Calculated properties

When B migration by the interstitial mechanism in TiAl (P4/mmm) (in the slowest direction, within the (001) plane) is calculated with r2SCAN+rVV10 + harmonic transition-state theory on rescaled r2SCAN geometries and vibrations (remark: not checked against measurements; run without spin, though r2SCAN would give the crystal moments), the log10 of the diffusivity in m²/s (100 °C) is -35.7, the log10 of the diffusivity in m²/s (400 °C) is -22.2, the log10 of the diffusivity in m²/s (800 °C) is -15.9, the activation energy of diffusion (Arrhenius slope at 400 °C) is 2.25 eV and the log10 of the diffusion prefactor D0 in m²/s (400 °C) is -5.4.

When a nitrogen–hydrogen defect pair (N_i–H_i) in silicon (charge 0, atom: N with 1 H at 1.02 Å and 2 Si at 1.70 to 1.71 Å, part of the defect) is calculated with PBEsol ΔSCF on r2SCAN geometries (remark: such values missed their lab check; one k-point can split like atoms by about 0.3 eV; r2SCAN's shift here is over 25% off that measured for like bonds), the core-level N 1s binding-energy shift (relative to N on Si's site at charge -1) is -0.01 eV.

We ran LAK on Ta5Ga3 (I4/mcm) (r2SCAN structure) and found that its ballistic conductance per area (across the (001) plane) is 0.442 ×10¹⁵ S/m², its ballistic conductance per area (across the (100) plane) is 0.267 ×10¹⁵ S/m², its ballistic conductance per area (across the (110) plane) is 0.256 ×10¹⁵ S/m², its ballistic conductance per area (across the (101) plane) is 0.427 ×10¹⁵ S/m² and its ballistic conductance per area (across the (111) plane) is 0.408 ×10¹⁵ S/m².

When wurtzite GaN with 33.3% Y on the cation sublattice ((0001) film, equibiaxial strain 0%, one SQS realization (Ga32Y16N48), single polarization domain) is calculated with DFT-r2SCAN (remark: the same calculation in r2SCAN+rVV10 missed its lab check), the piezoelectric constant d33,f of a clamped film (along its normal) is 8.46 pm/V.

We ran ωB97M-V//ωB97X-D3(BJ) on the gas-phase dissociative electron attachment e⁻ + Zr(SiH3)(OMe)3 → Zr(OMe)3 + SiH3⁻ (remark: not checked against measurements) and found that its thermochemical threshold energy at 0 K is 1.24 eV.

When Al(CH3)3Br(ads) → Al(CH3)2Br(ads) + CH3(ads) on Mo(321) is calculated with optB88-vdW//rev-vdW-DF2 (remark: this method puts whole depositions too far uphill), the reaction energy (each species adsorbed separately) is -1.38 eV.

When nitrogen transfer from adsorbed HCN to the Si-terminated HfSi(210) surface (b < c < a setting) to form adsorbed CH is calculated with r2SCAN+rVV10//rev-vdW-DF2 (remark: not checked against measurements), the reaction energy (each species adsorbed separately) is -0.93 eV.

When O-vacancy defect in a-In-Ga-Zn-O of metal composition In:Ga:Zn = 4:1:1 (atomic) (mean value for 6 oxygen sites, each 4-fold coordinated by indium) is calculated with DFT-HSE06 (remark: a learned potential made the glass; not checked against measurements; the RPA puts such levels lower in energy; leaves out sites that trap nothing; some of its traps are shallow in r2SCAN, and may ionise in a larger cell), the transition level below conduction band (+2/0) is -0.45 eV.

When an In atom (bonded to 6 O at 2.07 to 2.46 Å) in a-In-Zn-O (cation ratio In:Zn = 1:2) (quenched sample no. 2, free of defects) is calculated with LAK on r2SCAN geometries (remark: such values missed their lab check, which had only other elements; a learned potential made the glass), the quadrupole coupling C_Q of ¹¹⁵In is -219 MHz.

When F2 adsorbed on AlN(0001), with NH2 on three in four of the top Al atoms and NH3 on the rest (coverage 1.00 per nm², reacted: split into HF (with H from the surface, unbound) and F (on Al), 1 F-F bond opened) is calculated with ωB97M-V//r2SCAN+rVV10 (remark: not checked against measurements; the slab has an unscreened polarization field), the reactive adsorption energy from the gas (negative if exothermic) is -5.41 eV.

When the (465) facet of aluminum (Fm-3m, No. 225) (unreconstructed (111) vicinal) is calculated with DFT-PBEsol (remark: not checked against measurements), the work function is 4.16 eV. Measurements on Al (Fm-3m) find a work function of 4.28 eV (clean metal electrode).

We ran ωB97M-V//ωB97X-D3(BJ) on the gas-phase dissociative electron attachment e⁻ + Mo(tBu)Cl5 → Mo(tBu)Cl4⁻ + Cl (remark: not checked against measurements; far from the other functionals; the neutral has a lower form) and found that its thermochemical threshold energy at 0 K is -2.61 eV.

When a hydrogen–germanium defect pair (H_i–Ge_Si) in beta-silicon nitride (P6_3/m, No. 176) (charge 0, spin 1/2, about Cs symmetry, nucleus: N with 3 Si at 1.74 Å, 3.61 Å from the atom with the most spin) is calculated with DFT-HSE06 (remark: this charge is never the stable one), the isotropic ¹⁴N hyperfine coupling a is 1.80 MHz, the axial ¹⁴N hyperfine coupling b (A∥ = a + 2b) is 0.96 MHz, the quadrupole coupling eQVzz/h of ¹⁴N is -2.34 MHz, the field-gradient asymmetry η is 0.07, the net spin on the atom (in its Voronoi cell) is 0.025 electrons and the net s spin on the atom (in its PAW sphere) is 0.001 electrons.

When non-defect Zr-O bond near the interface of a-SiO2 covered by a-ZrO2 (2.1 Å into the amorphous ZrO2 from interface 1, total charge 0, reaction: Zr-O + H2O → Zr-OH + H-O) is calculated with RPBE (remark: one path at one site in one model; the bonds that change differ from those named; an end point may not be fully relaxed; may include a change elsewhere in the stack; more than one step, with one saddle converged; not checked against measurements), the forward barrier is 1.50 eV.

When the reaction Sc(Me-amd)Cp2* + H* → ScCp2* + HMe-amd* on Al/Sc-terminated Al3Sc(111) (HMe-amd: N,N'-dimethylacetamidine, Me-amd: N,N'-dimethylacetamidinate) is calculated with harmonic transition-state theory on RPBE//rev-vdW-DF2 (remark: only an estimate, as no saddle converged), the log10 of the forward rate constant in s⁻¹ (200 °C, per site at unit coverages) is -14.5, the log10 of the forward rate constant in s⁻¹ (300 °C, per site at unit coverages) is -9.7, the log10 of the forward rate constant in s⁻¹ (400 °C, per site at unit coverages) is -6.3 and the log10 of the backward rate constant in s⁻¹ (300 °C, per site at unit coverages) is 1.5.

We ran rev-vdW-DF2 on the conversion of surface-bound AlH(N(CH3)2) to surface-bound Al(N(CH3)2) plus one H adatom on the aluminum/rhodium-terminated (110) face of RhAl and found that its Al-H distance in the transition state (breaking bond) is 2.52 Å, its magnitude of the transition state's imaginary frequency (rigid slab) is 319 cm-1, its net Bader charge on the adsorbate in the transition state is 0.90 e and its zero-point correction to the forward barrier is -0.04 eV.